Calculations on the reaction Zr* + 4 F* + CH3OH(g) → Zr vacancy + ZrF3(OCH3)(g) + HF(g) at a top Zr atom (originally bonded to 6 F) on amorphous ZrF4 (1.39 nm² cell) with ωB97M-V//r2SCAN+rVV10 (remark: r2SCAN+rVV10 missed its lab check on which materials etch; one site of one small amorphous model) yield an energy change of the overall reaction per etched atom of 3.33 eV.
With B2GP-PLYP-D3(BJ)//ωB97X-D3(BJ), we obtain for the gas-phase ion-pair formation e⁻ + Sb(OH)(OiPr)2 → Sb(OiPr)2⁺ + OH⁻ + e⁻ (remark: not checked against measurements) an Eth (thermochemical, 0 K) of 8.67 eV.
With PBE0-D3(BJ) on r2SCAN+rVV10 geometries, we obtain for the reaction Si-Si + CH3OH → Si-OCH3 + H-Si of one molecule with one Si-Si bond in a-Si:H with 10 at.% H (H12Si108 model) (scission of a representative 2.36 Å Si–Si bond, attacked end attached to 4 Si, leaving end to 4 Si at 88°, 102° and 111° relative to the scissile bond) (remark: the same calculation in r2SCAN+rVV10 missed its lab check on reaction energies; a learned potential made the glass; some cells of the glass have a lower form) an overall reaction energy from the free gas molecule and guest-free glass to the product (negative if downhill) of 0.90 eV.
With HSE06 on r2SCAN geometries, we obtain for the 24 In atoms in amorphous In-Zn oxide (In:Zn = 1:2) (defect-free, quenched sample 5) (remark: such values missed their lab check, which had only other elements; a learned potential made the glass) a mean abs(C_Q) of In-115 over all sites of 198 MHz, a mean abs(C_Q) of ¹¹⁵In (3 sites, In–O CN = 4) of 221 MHz, a mean abs(C_Q) of ¹¹⁵In (7 sites, In–O CN = 5) of 241 MHz and a mean abs(C_Q) of ¹¹⁵In (14 sites, In–O CN = 6) of 171 MHz.
Calculations on C2H5 on CH3/Ru(0001) at a precoverage of 5.9 CH3/nm² (slab cell with a surface area of 1.02 nm²) with rev-vdW-DF2 (remark: this method missed its lab check on clean surfaces) yield a formation energy ΔEf with respect to gaseous CH4 and H2 of 1.13 eV and an adsorption energy penalty vs. the clean surface (positive = weaker binding) of 0.39 eV.
With rev-vdW-DF2//r2SCAN+rVV10, we obtain for the etch step Cl2(g) → Cl (held as an anion, near the surface but with no covalent bond to it) + Cl (on its neighbour Si), with the surface's Si-Si parted (the first reaction of Cl2 near the Si-Si back bond of (*Si)2(*SiH)SiCl) on Si(100)-(2×1) surface with every surface dimer terminated by one H per atom (1.18 nm² slab cell) (remark: r2SCAN+rVV10 missed its lab check on barriers; a lower path may exist; a structure isn't fully relaxed; another bond may react more easily) an activation energy Ea, referenced to the adsorbed state of 0.45 eV, a TS energy relative to separated reactants of 0.16 eV, a backward reaction barrier of 0.69 eV and an effective activation energy Ea,eff (largest uphill climb from any state to a later one) of 0.45 eV.
Calculations on a Si dangling bond (backed by three Si, a centre of the Pb family) near the interface of SiO2 on Si(001) (0.9 Å into the Si from interface 1, total charge 0, reaction: Si-H + H2O → Si-OH + H2) with RPBE + transition-state theory with a kT/h prefactor (remark: one path at one site in one model; not checked against measurements) yield a log10 of the reverse-reaction rate per second with zero-point vibrational energy correction, 125 °C of -11.5 and a log10 of the reverse-reaction rate per second with zero-point vibrational energy correction, 400 °C of -1.3.
Calculations on an O atom (bonded to 1 Ga and 3 Zn; 3.52 Å from the defect) at an O vacancy (charge 0; the missing O was bonded to 4 Zn; nearest metals Zn at 1.5 Å, Zn at 1.8 Å, Zn at 1.9 Å, Zn at 2.5 Å and Zn at 3.3 Å) in amorphous Ga-Zn oxide (Ga:Zn = 1:5) with HSE06 on r2SCAN geometries (remark: such values missed their lab check; a learned potential made the glass) yield a ¹⁷O C_Q of 3.24 MHz.
With DFT (r2SCAN), we obtain for vanadium aluminium carbide (P63/mmc, #194) (MAX phase, (0001)[2-1-10] shear, other stresses relaxed) a volumetric strain at a shear strain of 1.4% of 0.0 %, a volumetric strain at a shear strain of 3.5% of 0.1 %, a volumetric strain at a shear strain of 7% of 0.4 %, a volumetric strain at a shear strain of 10.5% of 0.9 %, a volumetric strain at a shear strain of 12.2% of 1.2 % and a volumetric strain at a shear strain of 14% of 1.6 %.
Calculations on a Ga atom (bonded to 4 O; 2.85 Å from the defect) at interstitial H (charge -1; as a hydroxyl; nearest metals Ga at 2.4 Å, Ga at 2.4 Å, Ga at 2.6 Å, Ga at 2.9 Å and Ga at 3.0 Å) in a-Ga-Zn-O (cation ratio Ga:Zn = 2:1) with LAK on r2SCAN geometries (remark: such values missed their lab check; a learned potential made the glass; metals trap two of the electrons; includes a lasting rearrangement of the glass) yield a C_Q(⁷¹Ga) of 18.0 MHz.
Calculations on wurtzite-type GaN with magnesium substituted on 8.33% and tantalum on 4.17% of the cation sites (fully relaxed Ga42Mg4Ta2N48 supercell, one special quasi-random structure) with r2SCAN+rVV10 yield a mean net Bader charge of Ta of 2.50 e.
Calculations on a surface Hf atom (bonded to 5 F and 2 O, and to Cl of the adsorbate; 1.0 Å below the adsorbate-free surface's top heavy atom) beside intact adsorbed TaCl5 on fluorinated (-111) surface of monoclinic HfO2 with 18.3 F atoms per nm² (adsorbed at a surface density of 0.76 × 10¹⁴ per cm²) with r2SCAN+rVV10 (remark: the surface is metastable, as it has a lower form; partly dissociated, with a bond stretched by over 18%; a bond of the surface opens) yield a smallest bond length d(Hf–F) of 1.98 angstrom, a largest bond length d(Hf–F) of 2.22 angstrom, a smallest bond length d(Hf–O) of 2.22 angstrom, a largest bond length d(Hf–O) of 2.59 angstrom and a hafnium–chlorine bond distance to the adsorbate of 2.46 angstrom.
Calculations on a neutral Pb atom on Ge's site in chlorine-passivated germanium (110) surface (in-plane supercell area 1.36 nm²) with HSE06-D3(BJ)//r2SCAN+rVV10 (remark: r2SCAN+rVV10 missed its lab check; includes the strain of a crowded layer) yield an E_seg (layer 6 → top layer), negative if favorable of 0.15 eV, an energy change on moving the atom from the sixth layer to the second layer of -0.06 eV, a segregation energy, 6th atomic layer → 3rd atomic layer (negative = favourable) of -0.05 eV and a segregation energy from the sixth to the fourth atomic layer, negative if favourable of -0.04 eV.
With hybrid DFT (HSE06), we obtain for Mn at the Mg position (Mn_Mg) in magnesium monoxide (Fm-3m, #225) (charge +1, spin 2, about D4h symmetry, nucleus: O with 1 Mn at 1.98 Å and 5 Mg at 2.12 to 2.26 Å, 1.98 Å from the atom with the most spin, mean of 4 alike) a ¹⁷O isotropic hyperfine coupling constant of -1.57 MHz, a uniaxial hyperfine constant b of the oxygen-17 nucleus (A∥ = a + 2b) of 1.52 MHz, an e²qQ/h for ¹⁷O of -2.96 MHz, an asymmetry parameter η of 0.12, a local spin population from Voronoi analysis of 0.013 electrons and a p-orbital spin population in the atom's PAW sphere of -0.002 electrons.
Calculations on interstitial F next to interstitial F in CaF2 (Fm-3m) (in its lowest form at each charge) with HSEsol (remark: the supercell may bias an open shell's anisotropy; not checked against measurements) yield a minimum dE_f/dε over defect orientations for biaxial tensile strain in the (001) plane, charge state 0 of -136 meV/%, an upper bound over defect orientations of the formation energy change per unit tensile biaxial strain in the (001) plane, defect charge 0 of -99 meV/%, a lowest slope of formation energy vs. tensile strain among defect orientations, uniaxial stress along [110], charge 0 of -59 meV/% and a rate of change of the formation energy with uniaxial-stress tensile strain along [110], q = 0, highest value over orientations of -13 meV/%.
Calculations on [PtCl(OH)3]²⁻ dissolved in water (singlet, square-planar structure) with ωB97M-V/SMD//B3LYP-D4 with no outer waters yield a HOMO energy of -7.667 eV, an E(LUMO) (may correspond to a diffuse state) of 1.001 eV, a solvation free energy (continuum model) of -882.3 kJ mol⁻¹ and an electric dipole moment with respect to the center of mass of 1.92 D.